First-principles data

Formula & Space group & Case & Functional & Remark & Result & expt. \\
\hline
orthorhombic Ti3Ni3In2Ga intermetallic & Amm2, #38 & - & LDA & doubtful: it includes the strain energy of another functional's geometry & energy of mixing from TiNiGa and TiNiIn in the P-62m structure -1.078 meV/atom & - \\
tetragonal anhydrous magnesium sulfate & I-4, #82 & - & revTPSS & - & formation energy -1.90 eV/atom & MgSO4 (orthorhombic): formation enthalpy -1278.2 kJ/mol (298 K) \\
hexagonal HfZrN2 (hafnium zirconium nitride) & P63/mmc, #194 & - & PET-MAD-S 1.6 (machine-learned potential) & without LO-TO splitting & highest zone-center phonon 602 cm-1 & - \\
tetragonal BaSc2Y intermetallic & P4/mmm, #123 & - & r²SCAN & - & lowest optical phonon at the zone centre (negative if imaginary) 57.16 cm⁻¹ & - \\
tetragonal BaCaAsF & P4/nmm, #129 & - & r²SCAN & - & volume 26.8 Å³/atom & - \\
rhombohedral barium hexafluorostannate & R-3m, #166 & -1% axial strain in the [11-20] direction & r²SCAN & - & mean transverse strain 0.308 % & - \\
cubic ZnRh2In intermetallic & Fm-3m, #225 & - & HISS & - & density of states within about 0.2 eV of the Fermi level 0.236 states/eV per atom & - \\
tetragonal Cs2NaTaSe4 (cesium sodium tantalum selenide) & I-42m, #121 & - & MACE-MPA-0+D3(BJ) (machine-learned potential) & - & volume 33.9 Å³/atom & - \\
kesterite Ag2ZnSnTe4 & - & +1.5% biaxial strain parallel to (001) & GW (G0W0 from HSE06) & - & computed smallest direct gap 0.944 eV & - \\
rhombohedral Ga7As3Sb4 & R3m, #160 & - & MGGAC & - & electron effective mass 0.14 m_e & - \\
RuSi2 & I4/mcm & - & r2SCAN+rVV10 & - & density of states within about 0.2 eV of the Fermi level 0.399 states/eV per atom & - \\
hexagonal CrNi5 intermetallic & P-62m, #189 & - & MEAM (force field) & without LO-TO splitting & highest zone-center phonon 285 cm-1 & - \\
Mg2TaIn & P4/mmm & - & SOGGA11 & - & formation energy 0.17 eV/atom & - \\
tetragonal Hf4PdGa intermetallic & I422, #97 & - & r²SCAN & - & density of states within about 0.2 eV of the Fermi level 0.922 states/eV per atom; Drude plasma energy (mean over directions) 3.013 eV; Drude plasma energy (in the basal plane) 2.170 eV; Drude plasma energy (along c) 4.222 eV; resistivity times mean free path, ρλ (mean over directions) 17.87 10⁻¹⁶ Ω m²; resistivity times mean free path, ρλ (in the basal plane) 27.26 10⁻¹⁶ Ω m² & - \\
NaAlSe2 & C2/c & +1.6% biaxial strain in the (001) plane & HSE06 & without LO-TO splitting & highest zone-center phonon 430 cm-1 & - \\
trigonal dilithium hexafluorozirconate & - & - & PBEsol & - & computed band gap 6.82 eV & - \\
trigonal TaNbSSe3 & P3m1, #156 & - & rVV10 & - & lowest optical phonon at the zone centre (negative if imaginary) 16.72 cm⁻¹ & - \\
NaHf2N3 & P-3m1 & - & PET-OMAD-S (machine-learned potential) & - & volume 12.4 Å³/atom & - \\
trigonal Co2AlSi2 (cobalt aluminum silicide) & P-3m1, #164 & +1.5% (10-10) biaxial strain, out-of-plane dimension fixed & HSE12s & without LO-TO splitting & highest zone-center phonon 410 cm-1 & - \\
orthorhombic SnSi7 (tin silicide) & Amm2, #38 & +1.5% axial strain in the [001] direction & r²SCAN & - & lowest optical phonon at the zone centre (negative if imaginary) 68.16 cm⁻¹; mean lattice thermal conductivity at 300 K 49.80 W/(m K); mean lattice thermal conductivity at 300 K with a single isotope of each element 55.31 W/(m K) & - \\
rhombohedral Y2AsTe & R3m, #160 & - & SevenNet-0 (machine-learned potential) & - & shear modulus (Hill average) 26.75 GPa; Young's modulus (Hill average) 70.15 GPa; elastic constant C11 91.86 GPa; elastic constant C12 42.56 GPa; elastic constant C13 46.51 GPa; elastic constant C33 103.7 GPa & - \\
monoclinic Ge4S2SeTe & C2/m, #12 & cell parameters taken from Sn4S2SeTe & HSE06 & - & computed smallest direct gap 0.638 eV & - \\
tetragonal YTiRh2 intermetallic & P4/mmm, #123 & - & PET-OMat-S (machine-learned potential) & - & shear modulus (Hill average) 46.03 GPa; Young's modulus (Hill average) 123.9 GPa; elastic constant C11 209.5 GPa; elastic constant C12 78.91 GPa; elastic constant C13 103.2 GPa; elastic constant C33 216.1 GPa & - \\
monoclinic SnPbSi2O8 & P2/m, #10 & - & LDA & - & electron effective mass 0.24 m_e & - \\